{"compound": "Sn4BiTe5", "space_group": "I4/m", "system": "(110)-oriented surface, 21.1 Å thick film", "method": "LDA", "remark": "doubtful: it includes the strain energy of another functional's geometry", "surface energy [J/m2]": 0.42}